First-principles data

## K2Ca2US6 (space group C2/m)
r2SCAN with spin–orbit coupling results
valence-band spin-splitting energy: 0.00 meV
spin-splitting coefficient α_VB: 0.00 eV Å
CB spin splitting: 0.00 meV
spin-splitting parameter α of the conduction band: 0.00 eV Å

## YTlFr₂I₆ (space group Fm3̄m, No. 225)
r2SCAN with spin–orbit coupling results
valence-band spin-splitting energy: 0.00 meV
spin-splitting coefficient α_VB: 0.00 eV Å
CB spin splitting: 0.00 meV
spin-splitting parameter α of the conduction band: 0.00 eV Å

## InSrRbBr₆ (space group P3̄1c, No. 163)
r2SCAN with spin–orbit coupling results
valence-band spin-splitting energy: 0.00 meV
spin-splitting coefficient α_VB: 0.00 eV Å
CB spin splitting: 0.00 meV
spin-splitting parameter α of the conduction band: 0.00 eV Å

## Sr₂OClF (space group C2/m, No. 12)
r2SCAN with spin–orbit coupling results
valence-band spin-splitting energy: 0.00 meV
spin-splitting coefficient α_VB: 0.00 eV Å
CB spin splitting: 0.00 meV
spin-splitting parameter α of the conduction band: 0.00 eV Å

## C₁₀H₈N₂O₄Zn (space group P1̄, No. 2)
r2SCAN with spin–orbit coupling results
valence-band spin-splitting energy: 0.00 meV
spin-splitting coefficient α_VB: 0.00 eV Å
CB spin splitting: 0.00 meV
spin-splitting parameter α of the conduction band: 0.00 eV Å

## SrBeAsF (space group P4/nmm)
r2SCAN with spin–orbit coupling results
valence-band spin-splitting energy: 0.00 meV
spin-splitting coefficient α_VB: 0.00 eV Å
CB spin splitting: 0.00 meV
spin-splitting parameter α of the conduction band: 0.00 eV Å

## Pb₄AgO₄Cl (space group P4/n, No. 85)
r2SCAN with spin–orbit coupling results
valence-band spin-splitting energy: 0.00 meV
spin-splitting coefficient α_VB: 0.00 eV Å
CB spin splitting: 0.00 meV
spin-splitting parameter α of the conduction band: 0.00 eV Å

## BiAsO₃ (space group P2₁/m, No. 11)
r2SCAN with spin–orbit coupling results
valence-band spin-splitting energy: 0.00 meV
spin-splitting coefficient α_VB: 0.00 eV Å
CB spin splitting: 0.00 meV
spin-splitting parameter α of the conduction band: 0.00 eV Å

## RbNaSnF6 (space group P-31c)
r2SCAN with spin–orbit coupling results
valence-band spin-splitting energy: 0.00 meV
spin-splitting coefficient α_VB: 0.00 eV Å
CB spin splitting: 0.00 meV
spin-splitting parameter α of the conduction band: 0.00 eV Å

## In₃P₂O₈ (space group I4̄3d, No. 220)
r2SCAN with spin–orbit coupling results
valence-band spin-splitting energy: 0.00 meV
spin-orbit split-off energy of the conduction band: 0.011 eV
CB spin splitting: 0.00 meV

## HgK₂Br₂F₂ (space group I4/mmm, No. 139)
r2SCAN with spin–orbit coupling results
valence-band spin-splitting energy: 0.00 meV
spin-splitting coefficient α_VB: 0.00 eV Å
CB spin splitting: 0.00 meV
spin-splitting parameter α of the conduction band: 0.00 eV Å

## NaTl2SbCl6 (space group P21/c)
r2SCAN with spin–orbit coupling results
valence-band spin-splitting energy: 0.00 meV
spin-splitting coefficient α_VB: 0.00 eV Å
CB spin splitting: 0.00 meV
spin-splitting parameter α of the conduction band: 0.00 eV Å

## C₇H₅F₂NO₂ (space group P2₁2₁2₁, No. 19)
r2SCAN with spin–orbit coupling results
valence-band spin-splitting energy: 0.00 meV
CB spin splitting: 0.00 meV

## InCdRbF₆ (space group Imma, No. 74)
r2SCAN with spin–orbit coupling results
valence-band spin-splitting energy: 0.00 meV
spin-splitting coefficient α_VB: 0.00 eV Å
CB spin splitting: 0.00 meV
spin-splitting parameter α of the conduction band: 0.00 eV Å

## Na2C2O4 (space group P21/c)
r2SCAN with spin–orbit coupling results
valence-band spin-splitting energy: 0.00 meV
spin-splitting coefficient α_VB: 0.00 eV Å
CB spin splitting: 0.00 meV
spin-splitting parameter α of the conduction band: 0.00 eV Å

## CsLiMoO4 (space group F-43m)
r2SCAN with spin–orbit coupling results
valence-band spin-splitting energy: 0.00 meV
CB spin splitting: 0.00 meV
spin-splitting parameter α of the conduction band: 0.08 eV Å

## NaY2PaS6 (space group R3)
r2SCAN with spin–orbit coupling results
valence-band spin-splitting energy: 67 meV
CB spin splitting: 34 meV
spin-splitting parameter α of the conduction band: 0.11 eV Å

## Li₇SbO₆ (space group R3, No. 146)
r2SCAN with spin–orbit coupling results
valence-band spin-splitting energy: 2 meV
CB spin splitting: 0.00 meV

## In₅IBr₄ (space group C2/m, No. 12)
r2SCAN with spin–orbit coupling results
valence-band spin-splitting energy: 0.00 meV
spin-splitting coefficient α_VB: 0.00 eV Å
CB spin splitting: 0.00 meV
spin-splitting parameter α of the conduction band: 0.00 eV Å

## Al₂GaInBr₈ (space group P3̄m1, No. 164)
r2SCAN with spin–orbit coupling results
valence-band spin-splitting energy: 0.00 meV
spin-splitting coefficient α_VB: 0.00 eV Å
CB spin splitting: 0.00 meV
spin-splitting parameter α of the conduction band: 0.00 eV Å

## AlBa₃As₃ (space group Cmce, No. 64)
r2SCAN with spin–orbit coupling results
valence-band spin-splitting energy: 0.00 meV
spin-splitting coefficient α_VB: 0.00 eV Å
CB spin splitting: 0.00 meV
spin-splitting parameter α of the conduction band: 0.00 eV Å

## TiSe2O5 (space group C2/c)
r2SCAN with spin–orbit coupling results
valence-band spin-splitting energy: 0.00 meV
spin-splitting coefficient α_VB: 0.00 eV Å
CB spin splitting: 0.00 meV
spin-splitting parameter α of the conduction band: 0.00 eV Å

## TaLi₃O₄ (space group Pmn2₁, No. 31)
r2SCAN with spin–orbit coupling results
valence-band spin-splitting energy: 58 meV
CB spin splitting: 0.00 meV

## Ge₂SeS (space group P2₁/m, No. 11)
r2SCAN with spin–orbit coupling results
valence-band spin-splitting energy: 0.00 meV
spin-splitting coefficient α_VB: 0.00 eV Å
CB spin splitting: 0.00 meV
spin-splitting parameter α of the conduction band: 0.00 eV Å